formula; system; theory; remark; Zr 3d5/2 binding energy shift relative to the substrate peak [eV]; initial-state term of ΔE_B(Zr 3d5/2) relative to the substrate line [eV]; Zr 3d5/2 final-state shift vs. the substrate line [eV]
hydroxylated monoclinic ZrO2(-111) surface (4.5 bridging OH/nm²); "surface Zr atom (bonded to 6 O, and to N of the adsorbate; 1.5 Å below the adsorbate-free surface's top heavy atom) beside intact adsorbed pyridine, adsorbate coverage of 0.75 per nm²"; r²SCAN ΔSCF on r²SCAN+rVV10 geometries; "its lab check passed, but had no case like this; less sure for a transition metal in a compound"; -0.21; -0.29; 0.08